PBE run on trigonal InN₃ScY [P3m1], neutral scandium antisite on the indium site (Sc(In)), calculated in a cell of 24 atoms finished: mean outward shift of the defect site's first shell of neighbours = -0.050 Å, largest shift of a host atom = 0.060 Å
PBEsol run on pyrite-type NiS2 [Pa-3], (110) surface, 3.9 Å film finished: ionization potential = 5.47 eV
PBEsol run on trigonal Ge₄Si₃Sn [P3m1], bismuth at the tin position (Bi(Sn)), 1 in every 4 substituted finished: density of states within about 0.4 eV of the Fermi level = 0.154 states/eV per atom
r2SCAN run on Au [Fm-3m], (111) surface, 12.0 Å film finished: work function = 5.22 eV [experiment: work function = 5.3 eV (single crystal, (111) face)]
rVV10 run on rhombohedral C₄Ti₃W [R-3m], tantalum at the titanium position (Ta(Ti)) (site 2 of 2), 1 in every 12 substituted finished: density of states within about 0.4 eV of the Fermi level = 0.307 states/eV per atom
PBEsol run on NNb, (10-10) film, approximately 8 Å thick finished: density of states within about 0.2 eV of the Fermi level = 0.474 states/eV per atom
PBEsol run on monoclinic Ge₆Se₅Te [Cm] finished: lattice constant a = 7.028 Å, lattice constant b = 11.87 Å, lattice constant c = 6.855 Å
PBE+D3 run on zinc-blende AsB, neutral interstitial lithium atom (Liᵢ), 54-site supercell, μ_B at the B-rich limit (remark: doubtful: it includes the strain energy of another functional's geometry) finished: formation energy = 1.36 eV
PBE run on wurtzite GaSb(10-10) slab, film 7.6 angstroms in thickness finished: electron affinity = 4.03 eV [experiment: GaSb (cubic, F-43m): electron affinity = 4.06 eV (300 K)]
LDA run on hexagonal In₂SSe [P-6m2], tellurium at the selenium position (Te(Se)), 1 in every 8 substituted finished: theoretical widest gap near the Fermi level = 0.352 eV, theoretical gap between filled and empty levels = 0.352 eV
PBE run on cubic BaO₃Ti [Pm-3m] finished: mean electronic relative permittivity = 6.777, long-wavelength refractive index (mean over directions) = 2.603, birefringence (extraordinary less ordinary index) = 0.000 [experiment: refractive index = 2.4 (cubic perovskite, single crystal); BaO3Ti (P4mm): electronic permittivity = 5.76 (approximate, square of visible refractive index 2.4), size of the birefringence = 0.064 (single crystal, at 600 nm)]
LDA run on trigonal SeTeZr [P-3m1] finished: density of states within about 0.2 eV of the Fermi level = 0.242 states/eV per atom